Simulation summary

rev-vdW-DF2 gives H$_{2}$ adsorbed on the Mo(110) surface precovered with 3.6 × 10^14 Br atoms/cm² (1.12 nm² cell) (remark: this method missed its lab check on clean surfaces; it may split as it lands) a change in adsorption energy relative to the clean surface (positive = weaker binding) of 0.03 eV. rev-vdW-DF2 predicts that atomic H adsorbed on Ru(0001) precovered with 1.3 dmbd per nm² (1.59 nm² cell, dmbd: 2,3-dimethylbutadiene) (remark: this method missed its lab check on clean surfaces; the clean surface's cell may differ in width) has a change in adsorption energy relative to the clean surface (positive = weaker binding) of 0.02 eV. optB88-vdW//rev-vdW-DF2 predicts that Al(C2H5)3 adsorbed on Al-terminated θ-CuAl2(001) precovered with 1.1 dmap per nm² (1.83 nm² cell, dmap: 1-dimethylamino-2-propoxide) (remark: the same calculation in rev-vdW-DF2 missed its lab check on clean surfaces; it may split as it lands; the clean surface's cell may differ in width) has a change in adsorption energy relative to the clean surface (positive = weaker binding) of -0.22 eV. optB88-vdW//rev-vdW-DF2 predicts that Rh(CH2CHCH2)3 adsorbed on Rh(111) precovered with 5.1 O per nm² (1.57 nm² cell) (remark: the same calculation in rev-vdW-DF2 missed its lab check on clean surfaces; it may split as it lands) has a change in adsorption energy relative to the clean surface (positive = weaker binding) of -0.08 eV. RPBE//rev-vdW-DF2 gives IrH(PF3)4 adsorbed on Ir(111) precovered with 5.0 O per nm² (1.61 nm² cell) (remark: the same calculation in rev-vdW-DF2 missed its lab check on clean surfaces; an adsorbed state may be short-lived) a change in adsorption energy relative to the clean surface (positive = weaker binding) of 0.00 eV. RPBE//rev-vdW-DF2 predicts that Si3H8 adsorbed on Ru/Si-terminated CsCl-type RuSi(110) precovered with 1.2 dmbd per nm² (1.7 nm² cell, dmbd: 2,3-dimethylbutadiene) (remark: the same calculation in rev-vdW-DF2 missed its lab check on clean surfaces; an adsorbate has partly split; it may split as it lands; the clean surface's cell may differ in width) has a change in adsorption energy relative to the clean surface (positive = weaker binding) of 0.32 eV. rev-vdW-DF2 gives Co(iPr-dad)2 adsorbed on Co/Si-terminated CoSi(100) precovered with 20.5 Co per nm² (1.56 nm² cell, iPr-dad: 1,4-diisopropyl-1,4-diazabutadiene) (remark: this method missed its lab check on clean surfaces; it binds differently on the clean surface) a change in adsorption energy relative to the clean surface (positive = weaker binding) of -2.41 eV. optB88-vdW//rev-vdW-DF2 predicts that SiHCl$_{3}$ adsorbed on the Si-terminated C54-TiSi$_{2}$(111) surface precovered with 8.8 Si atoms/nm² (1.36 nm² cell) (remark: the same calculation in rev-vdW-DF2 missed its lab check on clean surfaces; a pose with a barely broken bond is lower; an adsorbed state may be short-lived) has a change in adsorption energy relative to the clean surface (positive = weaker binding) of 0.00 eV. optB88-vdW//rev-vdW-DF2 gives Al(CH$_{3}$)$_{3}$ on Al-terminated RuAl(100) with 16.7 F atoms per nm² preadsorbed (1.07 nm² cell) (remark: the same calculation in rev-vdW-DF2 missed its lab check on clean surfaces; the surface itself rearranges; an adsorbed state may be short-lived; it binds differently on the clean surface) a change in adsorption energy relative to the clean surface (positive = weaker binding) of 0.87 eV. rev-vdW-DF2 predicts that TaBr5 adsorbed on Al-terminated Al3Ta(110) precovered with 7.2 Br per nm² (1.4 nm² cell) (remark: this method missed its lab check on clean surfaces; the surface itself rearranges; may include a further rebuilding of the surface; it binds differently on the clean surface) has a change in adsorption energy relative to the clean surface (positive = weaker binding) of 1.89 eV. r2SCAN+rVV10//rev-vdW-DF2 gives Ni(iPr-amd)2 adsorbed on Al/Ni-terminated NiAl(110) precovered with 21.9 Ni per nm² (1.64 nm² cell, iPr-amd: N,N'-diisopropylacetamidinate) (remark: the same calculation in rev-vdW-DF2 missed its lab check on clean surfaces; may include the slab's own magnetism; it binds differently on the clean surface) a change in adsorption energy relative to the clean surface (positive = weaker binding) of -1.73 eV.